Calculated properties

tetragonal ordered ZnTe0.25Se0.75 (#121) by r²SCAN+rVV10 → formation energy -0.74 eV atom⁻¹